First-principles data

When In2GaP2As [I-4m2] is calculated with PBEsol, the V/N is 24.4 Å3/atom. We ran SevenNet-0+D3(BJ) (machine-learned potential) on Cd2GeSiO6 [R3] and found that its K_0 is 165 GPa. We ran HSE06@PBE on a 2D slab of LaBiO2I2 (remark: doubtful) and found that its ionization potential is 7.00 eV. When neutral aluminum on the gallium site (site 1 of 2) in GaAl2N3 [P3m1] (48-atom host supercell, chemical potentials taken from the elemental phases) is calculated with RPBE (remark: doubtful: it includes the strain energy of another functional's geometry), the ΔE_f is -2.12 eV.